native oxide of Co metal (wurtzite CoO(0001) model, 5.7 bridging OH groups per nm²), reaction O-H* + Mo(NtBu)2(NMe2)2 → O-Mo(NtBu)2(NMe2)* + HNMe2 (Mo(NtBu)2(NMe2)2 = bis(tert-butylimido)bis(dimethylamido)molybdenum), in-plane cell area 1.40 nm², pressure of the gas 10 Pa / transition-state theory on r2SCAN+rVV10 (remark: this method missed its lab check on sticking probabilities) / Arrhenius activation energy of the surface reaction starting from the adsorbed state at 250 °C 0.26 eV / log10 of the prefactor of the reaction from the adsorbed state in s⁻¹ at 250 °C 12.9 / log k (base 10, k in s⁻¹) for the surface reaction from the adsorbed state at 250 °C 10.5 / decadic logarithm of the reverse reaction rate constant, k in s⁻¹, at 250 °C 5.1 / log10 of the probability of reaction per gas-surface collision at 250 °C 0.0
non-crystalline HfO₂ with an areal fluorine density of 6.7 atoms nm⁻², reaction F* + Hf(MeCp)2Me(OMe) → OMe* + Hf(MeCp)2MeF (Hf(MeCp)2Me(OMe) = methoxo(methyl)bis(methylcyclopentadienyl)hafnium), in-plane cell area 1.19 nm², pressure of the gas 10 Pa / transition-state theory on ωB97M-V//r2SCAN+rVV10 (remark: r2SCAN+rVV10 missed its lab check on sticking probabilities; one patch of a glass that a learned potential made; the saddle may be that of another motion; the slab has a lower form) / log10 of the site-normalised net rate (s⁻¹) at 150 °C, parallel reactions not considered -1.5 / log10 of the site-normalised net rate (s⁻¹) at 250 °C, parallel reactions not considered 2.5 / log10 of the site-normalised net rate (s⁻¹) at 350 °C, parallel reactions not considered 3.8 / log10 of the site-normalised net rate (s⁻¹) at 450 °C, parallel reactions not considered 3.3